Simulation summary

Formula	Symmetry	Method	Maximum on-site magnetic moment [μ_B]	net magnetization [T]	Spin polarization ratio at the Fermi energy (absolute value) [%]
Mn7As3	P4	r²SCAN+rVV10	3.97	0.12	23